{"formula": "a-InGaZnO₄", "case": "In atom (with a share of the trapped electrons; neighbours O at 2.10, 2.14, 2.17 and 2.38 Å; nearest metal In at 2.80 Å; 2.7 Å from the defect) at interstitial H (charge -1; as a hydroxyl; nearest metals Zn at 2.2 Å, Ga at 2.4 Å, Ga at 2.6 Å, In at 2.7 Å and Ga at 3.1 Å)", "xc": "LAK on r2SCAN geometries", "remark": "such values missed their lab check, which had only other elements; a learned potential made the glass; the structure isn't a minimum in HSE06; metals trap two of the electrons, and in HSE06 such forms are almost never as stable as charge +1; includes a lasting rearrangement of the glass", "¹¹⁵In C_Q [MHz]": -279, "electric field gradient asymmetry parameter": 0.27}